Calculated properties

compound; symmetry; system; functional; atomic volume [Å³/atom]
Ga4NP2As; Cm; +1.5% [001] uniaxial strain; GFN1-xTB (tight binding); 20